Calculated properties

Crystal	Space group	Method	Remark	Formation energy [eV per atom]	expt.
chalcopyrite AgAlS2	I-42d	rMS-RPBEl	-	-0.7	-
AlBaGaSe6Si	P1	DFT (LDA)	-	-0.9	-
C2STa3	P63/mmc	DFT (r2SCAN)	-	-0.8	-
MgPb4Se5	Immm	DFT (LDA)	doubtful: it includes the strain energy of another functional's geometry	-0.6	-
NaCdAs	F-43m	RPA@r2SCAN	-	-0.4	-
Ag2FrRbTe2	P-3m1	PET-MAD-S 1.6+D3(BJ) (machine-learned potential)	-	-0.7	-
Al4As4InN	Imm2	DFT (PBEsol)	-	-0.4	-
ordered W0.5Mo0.5Pt	Pmmm	optB88-vdW	-	-0.2	-
AlSn3Cu2	Fmm2	optB86b-vdW	-	0.0	-
tetragonal BaPbO3	I4/mcm	SCAN	doubtful: it includes the strain energy of another functional's geometry	-1.9	-
AuCsKSb	P21/m	DFT (PBEsol)	-	-0.5	-
ordered GaP0.5Sb0.5	I-42d	DFT (r2SCAN)	-	-0.3	-
Ir3TaTi4	I4/mmm	LAK	doubtful: it includes the strain energy of another functional's geometry	-0.8	-
Au2CdS3SiTe	Cm	DFT (r2SCAN)	-	-0.3	-
Pt3SSe5	R3	DFT (LDA)	doubtful: it includes the strain energy of another functional's geometry	-0.4	-
PtS3Se5Sn3	P3m1	r2SCAN+rVV10	-	-0.5	-
Ag3AsO4	P-43n	mBEEF	-	-0.8	formation enthalpy -634.6 kJ/mol
F3In3SSe2	R32	PET-MAD-S 1.6+D3(BJ) (machine-learned potential)	-	-1.5	-
HgSnSe2	P4/mmm	hybrid DFT (HSE06)	-	-0.3	-
ordered AuIn0.5Al1.5	P-4m2	SOGGA	-	-0.3	-
Be2Hg4TeSe5	Cm	r2SCAN+SOC	doubtful: it includes the strain energy of another functional's geometry	-0.4	-
Ca6S2SeTe3	C2	DFT (r2SCAN)	-	-2.1	-
Ag2SiSrTe4	I222	DFT (PBEsol)	-	-0.4	-
Ge6PdPtSr2	Amm2	hybrid DFT (HSE06)	-	-0.6	-